Crystal; Symmetry; Case; Method; Remark; Result
ZrPd2Al; P63/mmc; -; GGA-PBEsol; -; mean atomic volume 16.8 Å³/atom
Hg2SSe; R3m, rhombohedral; ordered R3m structure with 12% unlike-atom pairs; r²SCAN; -; mean atomic volume 27.9 Å³/atom
Ti2NiAl3; R-3m, rhombohedral; in the unit cell of Hf2NiAl3; LDA; -; computed band gap 0.00 eV
MnAl6Ga2; P-62m; -; LDA; -; ΔHf -0.10 eV/atom
Mn2Fe3Pt3; R3m, rhombohedral; at 9 GPa; GGA-PBEsol; doubtful; magnetic moment 0.00 μ_B/atom
HfZr7Si8; Cm; -; PET-OMAD-S (machine-learned potential); -; mean atomic volume 17.2 Å³/atom
Ta2Hf5; C2/m, monoclinic; in the unit cell of Ta2Nb5; r²SCAN; -; "mean nearest-neighbour (NN) spacing 2.723 angstrom; average distance from the Hf site to its first coordination shell 2.995 angstrom"
Ni3AuInBi; P-6m2, hexagonal; -; LDA; -; average DOS within approximately ±0.2 eV of the Fermi level 0.517 states/eV per atom